Simulation summary

Q: What does LDA give for ZrNbMo2Ge2 in P4mm, no. 99?
A: The ΔHf is -0.45 eV/atom.

Task: estimate the MACE-MPA-0 (machine-learned potential) result for TiTa3 in P4/mmm, no. 123.
Answer: ΔHf 0.05 eV/atom

Q: What does PBEsol give for Ti3Rh3Ni2B in P-62m, no. 189?
A: The ΔHf is -0.74 eV/atom.

Q: What does PET-MAD-S 1.6 (machine-learned potential) give for CsRbSF6 in P3m1, no. 156?
A: The ΔHf is -2.29 eV/atom.

Task: estimate the HSE06 result for Ca2Ir2GaSi in P4mm (remark: doubtful: it includes the strain energy of another functional's geometry).
Answer: ΔHf -0.80 eV/atom

Task: estimate the HSE06 result for TaNiSi in F-43m, no. 216.
Answer: ΔHf -0.37 eV/atom

Q: What does PBEsol give for ZnGa3Y4 in Imm2, no. 44?
A: The ΔHf is -0.30 eV/atom.

Q: What does r2SCAN+SOC give for Li2PdH6 in Fm-3m, no. 225 (remark: doubtful: it includes the strain energy of another functional's geometry)?
A: The ΔHf is -0.24 eV/atom.